DFT results

## Sc2MgAg2Au2In (space group P-4m2)
r2SCAN results
L*: 74
a* (CIELAB colour): 6
colour coordinate b*: 7
CIELAB chroma C*: 9

## CaYPt10 (space group Pmmm)
r2SCAN results
L*: 84
a* (CIELAB colour): 1
colour coordinate b*: 4
CIELAB chroma C*: 4

## CoNi (space group R-3m)
r2SCAN results
L*: 84
a* (CIELAB colour): 1
colour coordinate b*: 0.00
CIELAB chroma C*: 1

## Cu2Au7 (space group P-62m)
r2SCAN results
L*: 83
a* (CIELAB colour): 2
colour coordinate b*: 8
CIELAB chroma C*: 8